Computed values

At the r2SCANh level, Ag7CuGe4Se4S8 (space group P1, no. 1) shows a net magnetic moment μ of 0.00 μ_B/atom.
At the r²SCAN level, Sr23CoNb4O32 (space group Cm) shows a shear modulus of 51 GPa and a Young's modulus E of 128 GPa.
At the r2SCAN+rVV10 level, KLaS4 (space group P4/nbm, no. 125) shows a net magnetic moment μ of 0.00 μ_B/atom.
According to RPBE, the Mg5Tc2(001) surface (space group I4/mmm, no. 139) has a RPBE ΔE_ads(*H) of -0.20 eV.